Calculations on cadmium tin phosphide chalcopyrite (+5.4% shear strain between [110] and [001]) with HSE06 yield a theoretical min. direct gap of 1.024 eV, a directionally averaged hole effective mass (harmonic mean) of 0.188 m_0, a strain energy of 10.30 meV/atom and a shear stress component of 2.394 GPa. In the lab, unstrained CdSnP2 (I-42d) shows a band gap of 1.16 eV (300 K, reflectance spectra).
Calculations on C14H4S12 [P21] (-2.4% uniaxial strain along [100], other dimensions held) with PBEsol+D3(BJ) yield a theoretical min. direct gap of 1.123 eV.